DFT results

Q: What does transition-state theory on r2SCAN+rVV10 (no better than guessing on published processes) give for the initial uptake of TaCl5 after the inhibitor (dimethylamino)trimethylsilane (100 Pa; a full layer wherever it stays) on bare W(110) versus amorphous Si3N4 with 4.3 NH2 and 4.3 NH per nm² (precursor pressure of 10 Pa) (remark: this method missed its lab check on sticking probabilities; first steps on ideal surfaces, not a film's selectivity; one patch of a glass that a learned potential made; the slab has a lower form; this approach missed its lab check on selectivity; uptake on W(110) is rough)?
A: The log10[uptake rate on W(110) / uptake rate on Si3N4] at 250 °C is -0.1, the log10[uptake rate on W(110) / uptake rate on Si3N4] at 400 °C is -0.6 and the log10[uptake rate on W(110) / uptake rate on Si3N4] at 550 °C is -1.1.

Task: estimate the optB88-vdW//rev-vdW-DF2 result for a layer of adsorbed F atoms on Mo/Si-terminated tetragonal MoSi2(110) (1.25 nm² surface supercell) (remark: not checked against measurements; the surface itself rearranges; at best metastable in rev-vdW-DF2).
Answer: E_form per adsorbate (mean, 11.2 nm⁻², F2(g) reference) -3.56 eV and E_form per adsorbate (mean, 13.6 nm⁻², F2(g) reference) -3.45 eV

Q: What does PBE0-D3(BJ) give for the gas-phase reaction Hf(NMe2)3(OiPr) → Hf(NMe2)2(OiPr) + NMe2?
A: The R(Hf-N_LG) in the reactant, LG = leaving group is 2.034 angstrom, the sum of Wiberg-Mayer bond orders to the leaving ligand is 0.96, the compliance-based force constant of the bond that breaks is 305 N/m, the Bader charge of the leaving ligand in the reactant is -0.60 e and the electronic dissociation energy with fragments kept at their geometries in the reactant is 403 kJ/mol.

Q: What does ωB97M-V//PBE0-D3(BJ) give for the gas-phase reaction Ge(NMe2)4 + HF → GeF(NMe2)3 + HNMe2 (remark: not checked against measurements)?
A: The enthalpy of reaction at 298 K is -59.2 kJ/mol, the reaction Gibbs free energy at 298 K and 1 bar is -75 kJ/mol, the reaction Gibbs free energy at 500 K and 1 bar is -85 kJ/mol and the reaction Gibbs free energy at 700 K and 1 bar is -95 kJ/mol.

Task: estimate the ωB97M-V//ωB97X-D3(BJ) result for gaseous GaH2(OtBu) (name: (tert-butoxo)dihydridogallium).
Answer: Ga(4p) character of the attached electron's orbital at the anion's equilibrium geometry 62 %, Ga(4s) character of the attached electron's orbital at the anion's equilibrium geometry 15 %, H(1s) character of the attached electron's orbital at the anion's equilibrium geometry 11 %, O(2p) character of the attached electron's orbital at the anion's equilibrium geometry 7 %, proportion of the added electron's orbital lying outside the occupied shells of the free atoms at the optimized anion geometry 4 % and excess-electron orbital RMS radius (optimised anion) 2.1 angstrom

Q: What does r2SCAN give for interstitial H near the interface of amorphous Al2O3 on β-Ga2O3(-201) (1.1 Å into the amorphous Al2O3 from interface 2, bonded to 1 O at charge +1, bonded to 1 Ga at charge -1, Fermi level at the VBM of β-Ga2O3, against H2 molecules) (remark: one site in one model; not checked against measurements)?
A: The E_form(q = +1) is -2.42 eV and the E_form(q = -1) is 3.58 eV.

Q: What does ωB97M-V//ωB97X-D3(BJ) give for the gas-phase dissociation SeOBr⁻ → SeBr + O⁻ (remark: not checked against measurements; a ground state's spin is unsure)?
A: The dissociation energy (T = 0 K) is 4.54 eV.

Q: What does r2SCAN give for an O atom (bonded to 3 Ga; 3.00 Å from the defect) at an O vacancy holding one H (charge +1; as H on metal; the missing O was bonded to 3 Ga; nearest metals Ga at 2.0 Å, Ga at 2.2 Å, Ga at 2.7 Å, Ga at 3.0 Å and Ga at 3.3 Å) in non-crystalline In-Ga oxide of metal composition In:Ga = 1:5 (remark: such values missed their lab check; a learned potential made the glass; includes a lasting rearrangement of the glass)?
A: The ¹⁷O QCC (C_Q) is 5.48 MHz and the asymmetry parameter of the nuclear quadrupole interaction is 0.14.

Q: What does HSE06-D3(BJ)//r2SCAN+rVV10 give for the reaction O-H* + HfCpCl3 → O-Hf(C5H5)Cl2* + HCl (HfCpCl3 = trichloro(cyclopentadienyl)hafnium) at a full inhibitor layer of (dimethylamino)trimethylsilane (bound by SiMe3(NMe2) + H* → SiC3H9* + C2H7N; 2.8 per nm²), less one molecule per cell, on OH-terminated amorphous SiO2 (4.1 OH nm⁻²) (1.45 nm² surface unit cell) (remark: not checked against measurements; one patch of a glass that a learned potential made; the slab has a lower form)?
A: The transition-state energy relative to the separated reactants is -0.04 eV, the ΔE‡ (from the adsorbed state) is 0.83 eV, the inhibitor-induced shift in transition-state energy (inhibited minus uninhibited surface, each at its best site) is 0.46 eV, the reaction energy before product desorption, relative to the separated reactants is -0.27 eV and the overall energy change of reaction from isolated reactants to isolated products is -0.04 eV.

Q: What does r2SCAN+rVV10 give for the reaction EtOH → OEt* + H* (by O-H scission; EtOH = ethanol) on amorphous HfO2 with 6.7 OH per nm² (1.19 nm² cell) (remark: this method missed its lab check on barriers; one patch of a glass that a learned potential made)?
A: The ΔE‡ (from the adsorbed state) is 0.57 eV and the transition-state energy relative to the separated reactants is -0.63 eV.

Q: What does detailed balance with unit sticking on rev-vdW-DF2 give for cyclo[CH(SiCl3)CHCHCHCH]* on Si-terminated Mo3Si(110) (remark: this method missed its lab check on binding energies)?
A: The log10(k_des/s⁻¹) at 200 °C is 10.1, the log10(k_des/s⁻¹) at 300 °C is 11.5 and the log10(k_des/s⁻¹) at 400 °C is 12.5.

Q: What does ωB97M-V//ωB97X-D3(BJ) give for the gas-phase dissociative ionization e⁻ + ZnMe(NiPr2) → Zn(NiPr2)⁺ + CH3 + 2 e⁻ (remark: not checked against measurements; a ground state's spin is unsure)?
A: The minimum energy thermochemically required for the reaction at 0 K is 10.28 eV.

Task: estimate the DD-PBE0 on HSE06 geometries result for a Ga-site vacancy neighboring H in an interstitial position in gallium arsenide (GaAs) (q = 0, S = 1, approx. Cs point group) (remark: the ground state is unsure).
Answer: net spin magnetization summed over all As sites 1.66 electrons, net spin magnetization summed over all Ga sites 0.30 electrons and net spin magnetization summed over all H sites 0.03 electrons

Task: estimate the rev-vdW-DF2 result for *RuF5 + *H → *RuF4 + *HF on Ru(0001) (remark: this method missed its lab check; probably too high; only an estimate, as no saddle converged).
Answer: ETS − EIS, with the reactants adsorbed separately as the initial state 1.47 eV

Task: estimate the PW6B95-D3(BJ)//ωB97X-D3(BJ) result for the gas-phase oxidative addition Ru(CH2CHCHCH2)(CO)2 + SiH4 → RuH(CH2CHCHCH2)(SiH3)(CO)2 (remark: the same calculation in ωB97M-V missed its lab check on activation energies; a far lower saddle may exist).
Answer: enthalpy change at 298 K from the separated reactants to the singlet activated complex of step 2 of 2 -71.5 kJ/mol

Task: estimate the ωB97M-V/SMD//B3LYP-D4 with 12 explicit outer waters result for the reaction of [Ti(OH)4(H2O)2] with H2PO2⁻ and H⁺ in water to give [Ti(H2PO2)(OH)3(H2O)2] and H2O (ligand, in any protonation state: hypophosphite) (remark: not checked against measurements, and ωB97M-V/SMD's mean absolute error on binding constants is 1.8 log units).
Answer: log10(Keq) at T = 25 °C 9.5 and standard Gibbs energy of reaction (ΔrG°) at 25 °C -54.2 kJ/mol

Task: estimate the PBEsol + Landauer transport result for the bcc Mo(110) / C11b WSi2(110) junction (listed from the bottom up, matched at 10:4 surface cells, strained by up to 0.7%, each crystal's close-packed rows turned from the last one's by 5°) (remark: the same calculation in r2SCAN missed its lab check on sharp joins of pure metals; an idealized interface; sensitive to the cell, as the crystal has few channels; a lower structure may exist).
Answer: RA 8.29 fΩ m², mean electron reflection probability for incidence from the lower Mo 93.3 %, R̄ (incident from the upper WSi2) 41.0 % and areal Landauer conductance 0.08096 ×10¹⁵ S/m²

Task: estimate the harmonic transition-state theory on optB88-vdW//rev-vdW-DF2 result for the reaction Ru(chd)(CO)3* → Ru(chd)(CO)2* + CO* on Ru/Si-terminated CsCl-type RuSi(110) (chd: 1,3-cyclohexadiene) (remark: the same calculation in rev-vdW-DF2 missed its lab check on barriers; DFT didn't follow the whole path; the saddle is mainly another motion than the bond's breaking).
Answer: 200 °C forward rate constant, log10(k/s⁻¹) 9.3, 300 °C forward rate constant, log10(k/s⁻¹) 9.7, 400 °C forward rate constant, log10(k/s⁻¹) 10.0, base-10 logarithm of the per-site reverse rate constant in s⁻¹ at 300 °C and unit coverages -8.6 and log10 γ at 300 °C, γ = reaction probability per gas-surface collision -1.7

Q: What does transition-state theory on rev-vdW-DF2//r2SCAN+rVV10 give for the reaction Cl* + BuSH → SBu* + HCl (BuSH = butanethiol) on Cu(100), with half a layer of Cl in fourfold hollows (c(2×2)) (A = 1.01 nm², P = 10 Pa) (remark: this method missed its lab check on sticking probabilities)?
A: The Arrhenius activation energy referenced to the adsorbed state at 250 °C is 1.09 eV, the decadic logarithm of the rate coefficient in s⁻¹ for reaction out of the adsorbed state at 250 °C is 0.5, the log10 of the rate constant of the reverse reaction in s⁻¹ at 250 °C is 3.2 and the log10 of the reactive sticking coefficient at 250 °C is -13.3.

Task: estimate the RPBE + transition-state theory with a kT/h prefactor result for a twofold-coordinated N with a dangling bond (bonded to two Si) near Si3N4/Al0.25Ga0.75N interfaces on polar Al0.25Ga0.75N faces (4.8 Å into the amorphous Si3N4 from interface 2, the N face, (000-1), of Al0.25Ga0.75N against Si3N4, total charge 0, reaction: N• + H2 → N-H + H) (remark: one path at one site in one model; not checked against measurements).
Answer: zero-point-corrected log10 of the reverse reaction rate in s⁻¹ at 125 °C 10.3 and zero-point-corrected log10 of the reverse reaction rate in s⁻¹ at 400 °C 11.6

Task: estimate the r2SCAN result for F on O's site in wurtzite ZnO (P63mc) (charge +1, atom: Zn with 3 O at 1.92 to 1.93 Å and 1 F at 2.17 Å, 2.2 Å from the defect).
Answer: net Bader charge on Zn in the ground state 1.28 e and defect-induced change in the Bader charge on zinc 0.01 e

Task: estimate the r2SCAN result for an N vacancy near the pseudomorphic Al0.25Ga0.75N/GaN(0001) interface (6.1 Å into the Al0.25Ga0.75N from interface 1, the Ga face, (0001), of GaN against Al0.25Ga0.75N, at a site bonded to 1 Al + 3 Ga, Fermi level at the VBM of GaN, against N2 molecules) (remark: one site in one model; not checked against measurements).
Answer: E_form(q = +3) 2.35 eV, E_form(q = +2) 2.29 eV, E_form(q = +1) 2.21 eV, E_form(q = 0) 4.71 eV and E_form(q = -1) 7.46 eV

Task: estimate the HSE06-D3//r2SCAN+rVV10 result for GeH4 on a Ge(100)-(2×1) slab whose dimer atoms each carry one Cl (undissociated, 0.78 molecules/nm²) (remark: not checked against measurements).
Answer: adsorption energy E_ads (negative = exothermic) -0.19 eV

Task: estimate the rev-vdW-DF2//r2SCAN+rVV10 result for the reaction Si (adatom) + In (top layer) → Si (top layer) + In (adatom) (an adatom's exchange into the top layer) on clean (10-10)-oriented InN surface (surface cell area 1.61 nm²) (remark: not checked against measurements; a carrier lies partly on the slab's underside; its electronic state is in doubt).
Answer: Ea (relative to an intermediate) 0.90 eV and ΔE‡_rev 3.28 eV